Calculated properties

When the gas-phase reaction Y(NMe2)3 + NH3 → Y(NH2)(NMe2)2 + HNMe2 is calculated with transition-state theory on PBE0-D3(BJ) (remark: not checked against measurements; the saddle lies below the separated products; the reactants first form a complex; the barrier from the reactants' complex may be much higher; at the collision or kT/h limit), the log10 of the effective first-order rate constant in s⁻¹ for 100 Pa of coreactant at 400 °C is 6.9. When an O atom (bonded to 2 In and 1 Ga at 1.85 to 2.22 Å) in amorphous In-Ga-Zn oxide (In:Ga:Zn = 1:1:2) (defect-free, quenched sample 6) is calculated with r2SCAN with semicore states (remark: such values missed their lab check; a learned potential made the glass), the ¹⁷O quadrupolar coupling constant C_Q is 5.83 MHz. We ran RPBE ΔSCF on r2SCAN+rVV10 geometries on a C atom (in C4H10AlO; bonded to 3 H and C; C-C 1.52 Å) of reacted AlMe2(OiPr) (split into C4H10AlO (on Ir and O) and CH3 (on O)) on O-covered Ir(111) (0.25 ML, fcc sites, 2×2) (coverage = 0.98/nm2) (remark: its lab check passed, but had no case like this; other products may be lower) and found that its binding energy of the C 1s photoemission line (zero at the Fermi level, calibrated using one measured line) is 284.27 eV. We ran r2SCAN+rVV10 on the etch step *PtF4 + *F → PtF5(g) (the Pt is an adatom, and takes F from the terrace) on Pt(111) with 3.7×10¹⁴ cm⁻² F adsorbed on the terrace (1.07 nm² slab cell) (remark: not checked against measurements; its electronic state is in doubt; other bonds change too) and found that its Ea is 1.11 eV and its reverse barrier height referenced to the adsorbed products is 1.08 eV. When a Zn atom (bonded to 4 O; 2.39 Å from the defect) at interstitial H (charge -1; as a hydroxyl; nearest metals Zn at 2.4 Å, Zn at 2.5 Å, In at 2.8 Å, In at 2.9 Å and In at 2.9 Å) in amorphous 2:2:1 indium-gallium-zinc oxide is calculated with HSE06 on r2SCAN geometries (remark: such values missed their lab check; a learned potential made the glass; metals trap two of the electrons, and in HSE06 such forms are almost never as stable as charge +1; includes a lasting rearrangement of the glass), the C_Q (e²qQ/h) of ⁶⁷Zn is 19.4 MHz. We ran harmonic transition-state theory on optB88-vdW//rev-vdW-DF2 on the formation of cyclo[CH2CH2CHCHCH]* and H* from cyclo[CH2CH2CH2CHCH]* on the Si termination of IrSi(011) (lattice constants b < a < c) (remark: the same calculation in rev-vdW-DF2 missed its lab check on barriers) and found that its log10 of the forward rate coefficient in s⁻¹ at 200 °C is 6.7, its log10 of the forward rate coefficient in s⁻¹ at 300 °C is 7.9, its log10 of the forward rate coefficient in s⁻¹ at 400 °C is 8.8, its log10 of the reverse rate coefficient in s⁻¹ per surface site at 300 °C, for unit coverages of the reacting species is 6.6 and its log10 of the reaction probability per incident gas molecule at 300 °C is -0.2. When an adatom of Sb on free-standing pentagonal monolayer PdSe2 is calculated with r2SCAN+rVV10, the favored charge state with the Fermi energy at the gap centre is 0.00 e. We ran a collision-limit estimate on r2SCAN-D4//PBE0-D3(BJ) on the gas-phase reaction In(NMe2)2(OH) → In(NMe2)(OH) + NMe2 (remark: not checked against measurements) and found that its log₁₀ of the upper-bound high-pressure-limit rate coefficient in s⁻¹ at 200 °C is -0.4, its log₁₀ of the upper-bound high-pressure-limit rate coefficient in s⁻¹ at 300 °C is 3.1 and its log₁₀ of the upper-bound high-pressure-limit rate coefficient in s⁻¹ at 400 °C is 5.5. We ran LAK ΔSCF on r2SCAN geometries on an O atom (of a hydroxyl; neighbours Ga at 2.09 Å (which has 5 O), In at 2.11 Å (5 O), Zn at 2.23 Å (5 O); H at 0.991 Å; 0.99 Å from the defect) at interstitial H (charge +1; as a hydroxyl; nearest metals In at 2.5 Å, Ga at 2.6 Å, Ga at 2.7 Å, Zn at 2.7 Å and In at 3.0 Å) in InGaZnO4 in the amorphous phase (remark: a learned potential made the glass; without the cell's charged background, about 0.2 eV higher per unit of positive charge) and found that its O 1s binding energy relative to the average for oxygen in the defect-free film is 1.69 eV. When nitrogen at an interstitial site in hafnium monosilicide (HfSi) (Pnma) is calculated with LAK + defect scattering theory (remark: not checked against measurements; only the initial slope, as a whole at.% may add far less; spin-orbit coupling would change it), the Δρ0,avg/c in the dilute limit is 71.2 μΩ cm per at.%. We ran ωB97M(2)//PBE0-D3(BJ) on the gas-phase reaction BEtCl2 → BCl2 + Et (remark: not checked against measurements) and found that its bond dissociation enthalpy at 298 K is 436.2 kJ mol⁻¹. We ran ωB97M-V/SMD//B3LYP-D4 on the aqueous SiH2(GeH3)-GeH3 + OH⁻ reaction (Si–Ge cleavage, SiGe cluster model) (3 extra explicit H2O, [etchant] = 1 M, associative pathway) (remark: this method missed its lab check; ωB97M-V's barriers for Ge and SiGe are far above those from measured etch rates) and found that its in vacuo electronic energy contribution to the free energy of activation at 25 °C is -85.9 kJ mol⁻¹, its continuum solvation component of the Gibbs free energy barrier at 25 °C is 69.3 kJ mol⁻¹, its ZPE part of the Gibbs barrier (25 °C) is 12.3 kJ mol⁻¹, its thermal enthalpy correction to ΔG‡ (excluding ZPE) at 25 °C is -3.1 kJ mol⁻¹ and its −TΔS‡ at 25 °C is 59.2 kJ mol⁻¹.